{"formula": "monoclinic Hf₁₅Ge₁₆", "sg": "Cm, no. 8", "case": "(110) surface plane", "xc": "the study of adsorption in HSE06+D4 (starting from r2SCAN's structures)", "ΔE_N* (HSE06+D4) [eV]": -1.11}